Nb2Ru (space group No. 164), (11-20) surface plane, slab thickness = 9.0 Å by HSE06 -> DOS near EF (about ±0.2 eV) 0.592 states/eV per atom
Ti4AuZn (space group No. 123), (1 1 0) surface plane, slab thickness = 4.2 Å by PBEsol -> workfunction 4.2 eV
LiSrAs (space group No. 62) by PET-OMAD-S (machine-learned potential) -> polycrystalline shear modulus in the Voigt-Reuss-Hill approximation 27.73 GPa, Young's modulus (Voigt–Reuss–Hill average) 67.18 GPa, Poisson's ratio (Hill) 0.211, longitudinal wave speed cL in a polycrystal 4.265 km/s, transverse acoustic velocity vT in polycrystalline form 2.580 km/s, θD from the mean sound velocity 300.7 K
TiNiSi-type MnNiGe by HSE06 -> DOS near EF (about ±0.4 eV) 0.339 states/eV per atom, spin polarization around the Fermi energy -6.31 %, highest spin magnetic moment among all atomic sites 3.979 Bohr magnetons
FeSi2 (iron disilicide) (space group No. 123), Ru replacing Fe, 1-in-8 replacement by PBEsol+DMFT -> maximum dynamically screened moment of a d shell in the paramagnetic state 0.238 Bohr magnetons, highest instantaneous on-site magnetic moment of the d electrons 1.581 Bohr magnetons
La2PtAs2 (space group P63/mmc), P substituting for As (6-fold site), 1 in 12 by PET-OMAD-S (machine-learned potential) -> ΔE_sub -0.1 eV
AuAg2 (space group No. 189), Cu replacing Au (site 1 of 2), 1-in-9 replacement by r²SCAN -> ΔE_sub 0.4 eV
Au4In3Sn2Sb (space group No. 156), neutral Au monovacancy (next to 1 Au, 4 In and 3 Sn), 30-site supercell by r²SCAN -> average outward displacement of the defect's nearest neighbors -0.143 Å, largest displacement of a host atom 0.216 Å
BaNi3Zn2 (space group No. 191), neutral interstitial Ne atom, 36-atom cell, μi = μi(pure element) by MS-PBEl (remark: doubtful: it includes the strain energy of another functional's geometry) -> defect formation energy 2.5 eV
Zr3NbCu2 (space group P4/mmm), neutral Nb vacancy, 24-atom cell by r2SCAN+SOC -> DOS near EF (about ±0.4 eV) 1.116 states/eV per atom
ordered AgZnIn0.75Ga0.25 (space group No. 156) by PBEsol -> formation energy from the elements 0.0 eV atom⁻¹
Cr5NiS8 (space group No. 2), (0 1 0) surface plane, slab thickness = 10.3 Å by PBEsol (remark: not the ground state; doubtful) -> computed energy band gap 0.0 eV
CsScGeBr6 (space group No. 149), (11-20) surface plane, slab thickness = 14.0 Å by r²SCAN -> ionisation energy 6.6 eV
Cd3MgZn2Se5Te (space group No. 8) by PBEsol -> direction-averaged hole mass mh (harmonic mean) 0.216 m0, mixing energy relative to Cd3Zn3Se5Te and Cd3Mg3Se5Te in the Cm structure -8.318 meV per atom
Zr4Ti3N7 (space group No. 2), neutral Ti monovacancy (site 2 of 2), 28-site supercell by LDA -> DOS near EF (about ±0.4 eV) 0.318 states/eV per atom
La2Pt4AlSi3 (space group No. 21), Pb replacing Si (4-fold site), 1-in-9 replacement by r2SCAN+rVV10 (remark: doubtful: it includes the strain energy of another functional's geometry) -> ΔE_sub 1.4 eV